Simulation summary

* Zn3Hg2Cd2Te7 [Cm], Te-site Bi (BiTe) (site 2 of 7), 1 in 21: DFT (PBEsol) (remark: doubtful: the moment doesn't fit the electron count, so bands are partly filled on this k-mesh) M_tot per cell 0.523 μ_B, largest atomic spin magnetic moment 0.079 μ_B
* CoIrRu [I4mm], Ru-site In (InRu), 1 in 9: r2SCAN+rVV10 (remark: doubtful) M_tot per cell 18.91 μ_B
* Na2HSI [P-1], S-site Bi (BiS), 1 in 6: DFT (r2SCAN) M_tot per cell 1 μ_B
* TaScBa2O6 [P4/mmm], neutral Sc-on-Ta antisite (ScTa), 40-atom cell: DFT (PBEsol) (remark: doubtful: the moment doesn't fit the electron count, so bands are partly filled on this k-mesh) M_tot per cell 1.577 μ_B, largest atomic spin magnetic moment 0.136 μ_B
* ordered GaSe0.625S0.375 [P3m1], Ga-site Sn (SnGa) (site 2 of 8), 1 in 24: TASK (remark: doubtful) M_tot per cell 1 μ_B
* Ga2In5P3Sb4 [Cm], neutral native In interstitial (In_i), 42-atom cell: DFT (PBEsol) (remark: doubtful) M_tot per cell 0.101 μ_B, largest atomic spin magnetic moment 0.018 μ_B
* Al4Ga4NP7 [Cm], neutral P vacancy (VP) (site 3 of 7), 32-atom cell: DFT (r2SCAN) (remark: doubtful: the moment doesn't fit the electron count, so bands are partly filled on this k-mesh) M_tot per cell 0.556 μ_B, largest atomic spin magnetic moment 0.072 μ_B
* AlK3O3 [C2/m], Al-site Ge (GeAl), 1 in 4: r2SCAN+rVV10 M_tot per cell 1 μ_B, largest atomic spin magnetic moment 0.129 μ_B
* TaO2F [Imma], neutral Ta vacancy, 32-atom cell: DFT (PBEsol) (remark: doubtful: the cell isn't fully relaxed) M_tot per cell 1 μ_B, largest atomic spin magnetic moment 0.578 μ_B
* ordered K0.5Na0.5SnCl3 [R3], neutral Na-on-Sn antisite (NaSn) (3-fold site), 30-atom cell: hybrid DFT (HSE06) (remark: doubtful) M_tot per cell 0.500 μ_B, largest atomic spin magnetic moment 0.169 μ_B
* NpOS [P4/nmm], neutral Np vacancy (VNp), 24-atom cell: BEEF-vdW M_tot per cell 17 μ_B, largest atomic spin magnetic moment 2.918 μ_B
* LiNaTe [Pnma], Te-site Br (BrTe), 1 in 8: DFT (r2SCAN) (remark: doubtful) M_tot per cell 0.454 μ_B, largest atomic spin magnetic moment 0.010 μ_B
* USrO4 [R-3m], O-site Cl (ClO) (10-fold site), 1 in 16: LMBJ M_tot per cell 1 μ_B, largest atomic spin magnetic moment 0.377 μ_B
* MnN2Cl2 [C2/m], neutral N vacancy (VN), 35-atom cell: rVV10 (remark: not the ground state; doubtful: the cell isn't fully relaxed) M_tot per cell 38 μ_B, largest atomic spin magnetic moment 4.500 μ_B
* M-YTaO4 [C2/c], Ga substituting for Ta, 1 in 4: AM05 M_tot per cell 2 μ_B, largest atomic spin magnetic moment 0.491 μ_B
* ordered BiSbS1.5Te1.5, neutral Bi-on-Te antisite (BiTe) (next to 2 Bi and 1 Sb) in a sheet, 20-atom cell: HISS (remark: doubtful) M_tot per cell 0.500 μ_B, largest atomic spin magnetic moment 0.056 μ_B
* ordered Sn0.5Ge0.5Se, neutral Ge vacancy (VGe) (site 1 of 2) in a sheet, 32-atom cell: HISS (remark: doubtful) M_tot per cell 2 μ_B
* ordered ZnS0.75Se0.25 [Pmc21], boron replacing zinc (site 2 of 4), 1 in 16: CAM-B3LYP (remark: doubtful) M_tot per cell 0.500 μ_B, largest atomic spin magnetic moment 0.090 μ_B
* Mn2Mg25Se27 [I-4m2], middle pair: DFT (PBEsol) M_tot per cell 10 μ_B, largest atomic spin magnetic moment 4.254 μ_B, defect pairing energy (negative when pairing is favourable) -0.004 eV
* ZrBaAs2O8 [C2/m], As-site Sn (SnAs), 1 in 8: DFT (r2SCAN) M_tot per cell 1 μ_B, largest atomic spin magnetic moment 0.770 μ_B
* GdVO4 [I41/amd], Bi substituting for V, 1 in 6: DFT (PBEsol) M_tot per cell 42 μ_B, largest atomic spin magnetic moment 6.884 μ_B
* KSO4 [P-1], F substituting for O (site 4 of 4), 1 in 16: DFT (PBEsol) M_tot per cell 1 μ_B, largest atomic spin magnetic moment 0.348 μ_B
* MnCu2GeSe4 [Pmn2_1], neutral Ge vacancy (VGe), 32-atom cell: DFT (r2SCAN) M_tot per cell 16 μ_B, largest atomic spin magnetic moment 4.261 μ_B
* Fe3O4 [I4_1/amd], Fe-site Sn (SnFe) (4-fold site), 1 in 12: hybrid DFT (HSE06) M_tot per cell 50 μ_B, largest atomic spin magnetic moment 4.020 μ_B
* VPbO3Cl [Pnma], neutral native Pb interstitial (Pb_i), 48-atom cell: LDA+U M_tot per cell 2 μ_B, largest atomic spin magnetic moment 0.930 μ_B
* InCdPS [R3m], Cd-site Au (AuCd), 1 in 7: DFT (LDA) (remark: doubtful) M_tot per cell 0.105 μ_B, largest atomic spin magnetic moment 0.019 μ_B
* Fe2Cs4O5 [C2/c], Fe-site Ge (GeFe), 1 in 8: DFT (PBEsol) (remark: not the ground state) M_tot per cell 34 μ_B, largest atomic spin magnetic moment 3.520 μ_B
* ordered Ba0.75Ca0.25Te [Cmmm], Te-site Sb (SbTe) (next to 5 Ba and 1 Ca), 1 in 16: DFT (PBEsol) (remark: doubtful: the moment doesn't fit the electron count, so bands are partly filled on this k-mesh) M_tot per cell 0.552 μ_B, largest atomic spin magnetic moment 0.260 μ_B
* ordered W0.25Mo0.75S1.5Te0.5 [P-6m2], neutral S vacancy (VS) (site 1 of 3), 36-atom cell: r2SCANh (remark: doubtful: the moment doesn't fit the electron count, so bands are partly filled on this k-mesh) M_tot per cell 0.500 μ_B, largest atomic spin magnetic moment 0.209 μ_B
* GeSe2 [I-42d], I substituting for Se, 1 in 32: DFT (PBEsol) (remark: doubtful) M_tot per cell 0.495 μ_B, largest atomic spin magnetic moment 0.047 μ_B
* MoYN3 [C2/c], Mo-site vanadium, 1 in 8: r2SCAN+rVV10 M_tot per cell 1 μ_B, largest atomic spin magnetic moment 0.509 μ_B
* rocksalt CaO [Fm-3m], O-site Ge (GeO), 12.5% Ge: revTPSS M_tot per cell 2 μ_B, largest atomic spin magnetic moment 0.707 μ_B